First-principles data

formula & space group & system & theory & result & experimental value \\
\hline
Ga$_2$GeS & #122 & - & the RPA on the bulk modulus (on r2SCAN's orbitals) & bulk modulus K calculated within the RPA 63 GPa & - \\
zinc-blende cadmium selenide & - & - & HSE06+D3 & computed min. direct gap 1.58 eV; computed electronic band gap E$_g$ with SOC included 1.45 eV; D$_{calc}$ 5.73 g/cm^3; energy relative to competing phases -348 meV atom⁻¹ & band gap 1.7 eV (zincblende, 300 K), density 5.74 g/cm³ (zincblende, 300 K) \\
BeAl2SiN4 & Pc & - & hybrid DFT (HSE06) & computed min. direct gap 6.53 eV & - \\
Li$_7$O$_{16}$W$_5$ & #1 & - & r2SCAN+U+rVV10 & D$_{calc}$ 7.05 g/cm^3; energy relative to competing phases 53 meV atom⁻¹ & - \\
zircon-type cerium(IV) silicate & - & - & hybrid DFT (HSE06) & computed bandgap 3.3 eV & - \\
CrFeMgO$_4$ & #74 & start: r²SCAN & spin-polarised G0W0@r2SCAN & E(lowest empty d) − E$_{CBM}$ (G0W0, r2SCAN starting point) 0.00 eV & - \\
half-Heusler RhSbZr & - & - & DFT (r2SCAN) & mean atomic volume 21 Å3/atom & - \\
CuInSTe & #9 & light: 638, lifetime: 1, gap: HSE06, bands: semilocal & AMSET (on r2SCAN's bands) & electron mobility in the cell 1303.5 cm² V⁻¹ s⁻¹; μ$_h$ in the photovoltaic cell 52.9 cm² V⁻¹ s⁻¹ & - \\
silver thioarsenate (Ag$_3$AsS$_4$) & #121 & - & hybrid DFT (HSE06) & Young's modulus 38.6 GPa; rigidity modulus 14 GPa; bulk modulus B 51 GPa & - \\
RbBa2I5 & P21/c & - & DFT (r2SCAN) & bulk modulus B$_0$ 15 GPa & - \\
chlorotrifluorosilane (SiClF$_3$) & #36 & (1 1 0) surface & r2SCAN+rVV10 & ionization energy 8.8 eV & - \\
MnO$_{12}$Sb$_4$ & #1 & - & hybrid DFT (HSE06) & site magnetic moment (max.) 2.55 μB; J$_s$ 0.00 T; energy advantage of parallel spin alignment over the best alternative arrangement -2 meV per magnetic atom & - \\
arsenic pentasulfide (As$_2$S$_5$) & #2 & - & DFT (r2SCAN) & net magnetic moment μ 0.0 μB/atom & - \\
Pd5Au7 & C2/m & - & DFT (r2SCAN) & net magnetic moment μ 0.0 μB/atom & - \\
B$_6$Ni$_{21}$Sb$_2$ & #225 & - & DFT (r2SCAN) & D$_{calc}$ 8.86 g/cm^3; energy relative to competing phases -7 meV atom⁻¹; atomisation energy per atom 5.07 eV per atom; DOS at E$_F$ 0.61 per eV per atom & - \\
TiMoGe & Pnma & - & DFT (r2SCAN) & mean atomic volume 16 Å3/atom & - \\